Within r²SCAN+rVV10, the etch step (*Si)2(*SiH)SiH + H(g) → (*Si)2SiH2 + *SiH (H• breaking the Si-Si dimer bond; doped with As; As in place of a subsurface Si, two bonds from the site) on dimer-reconstructed Si(100)-(2×1) surface with each dimer atom capped by one H (cell area 1.18 nm²) (remark: this method missed its lab check on barriers; no saddle was found; semilocal DFT tends to lower or remove radicals' barriers) is found to have an Ea from the initial state of the path of 0.00 eV. The etch step (*O)Si(CH3)3 + FNO(g) → (*O)SiF(CH3)2 + CH3(NO)(g) (FNO replacing CH3) on (101) surface of α-cristobalite SiO2 bearing 2.4 trimethylsiloxy and 2.4 OH groups per nm² (cell area 1.63 nm²) was studied in ωB97M-V//r²SCAN+rVV10 with a CCSD(T) cluster correction (remark: r2SCAN+rVV10 missed its lab check on barriers; a lower path may exist), where its intrinsic barrier from the adsorbed state equals 1.45 eV, its apparent activation barrier relative to the separated reactants equals 1.31 eV and its effective barrier including desorption, defined as the largest rise from any state to a later state equals 1.45 eV. The reaction Ru(tmm)(CO)3 → Ru(tmm)(CO)2* + CO (Ru(tmm)(CO)3 = tricarbonyl(trimethylenemethane)ruthenium) on amorphous TiO2 with 4.1 OH per nm² (1.46 nm² cell) was studied in rev-vdW-DF2//r²SCAN+rVV10 (remark: r2SCAN+rVV10 missed its lab check on barriers; a lower path may exist; one patch of a glass that a learned potential made), where its transition-state energy relative to the adsorbed state equals 1.73 eV and its ΔETS (vs. separated reactants) equals 1.06 eV. Within ωB97M-V//r²SCAN+rVV10, the reaction SiH2Cl2(g) → SiH2Cl* + Cl* (dissociative adsorption; SiH2Cl goes to the Ge atom and Cl to the Si atom) at the two atoms of one dimer (bare Si and bare Ge) on otherwise H-covered Si(001) with a (2×1) reconstruction (surface supercell of 2.36 nm²) (remark: r2SCAN+rVV10 missed its lab check on barriers) is found to have a forward reaction barrier from the adsorbed state of 0.21 eV, a relative energy of the transition state (zero = separated reactants) of -0.36 eV, an energy barrier of the reverse step of 1.86 eV and a ΔE‡_overall, largest rise from any state to a subsequent one of 0.21 eV. The etch step (*N)SiF3 + HCl(g) → *NH + SiClF3(g) (HCl breaking the last Si-N back bond; once the site has reacted with 2 HF) on amorphous Si3N4 with 4.3 × 10¹⁴ F/cm² and 4.3 × 10¹⁴ NH/cm² (four-coordinate Si site, Si-F = 1.57/1.57/1.58 Å and Si-N = 1.68 Å in the initial state, 1.68 Å bond dissociates, 1.16 nm² periodic cell) was studied in rev-vdW-DF2//r²SCAN+rVV10 (remark: r2SCAN+rVV10 missed its lab check on barriers; its edge-sharing tetrahedra may be unusually reactive; one patch of a glass that a learned potential made; one site of one small amorphous model; the reference surface relaxed to a lower form; the surface is metastable, as it has a lower form), where its ΔE‡ relative to the adsorbed reactants equals 0.95 eV, its transition state energy ETS referenced to the free reactants equals 0.63 eV and its E(TS) − E(adsorbed products) equals 0.82 eV.